Simulation summary

formula, case, functional, remark, result
clean m-HfO2(-111), "Cl atom (in Cl2Si; bonded to Si) of the adsorbed product of the step SiCl3* → SiCl2* + Cl* (earlier: Si2Cl6 dissociates at its bond to SiCl3; SiCl3 = trichlorosilyl), adsorbed at a surface density of 0.76 × 10¹⁴ per cm²", r2SCAN+rVV10, the product may have lower forms, internuclear distance of the chlorine-silicon bond 2.00 Å; height h above the top non-H atom of the adsorbate-free slab 2.9 Å
Cl-terminated Si(100)-(2×1) (one Cl per dimer atom), "surface Cl atom (bonded to Si, and to Al of the adsorbate; 0.2 Å below the adsorbate-free surface's top heavy atom) beside intact adsorbed AlHMe2, adsorbed at a surface density of 0.85 × 10¹⁴ per cm²", r2SCAN+rVV10, "at best metastable, as a reacted form is lower", internuclear distance of the chlorine-silicon bond 2.13 Å; d(Cl–Al_ads) 2.53 Å